{"formula": "subsurface N interstitial in Al-terminated γ-TiAl(110)", "case": "indices of the four-atom cell, the most weakly bound atom of an adsorbed layer of 4.4 N atoms/nm² (3 per cell), with the others left on the surface, most stable site up to 2.15 Å deep", "xc": "rev-vdW-DF2", "lowest of three vibrational eigenfrequencies with only the N atom free to move [1/cm]": 398, "ν_mid(N) (middle of 3 modes, fixed host) [1/cm]": 520, "ν_max(N) (highest of 3 modes, fixed host) [1/cm]": 606}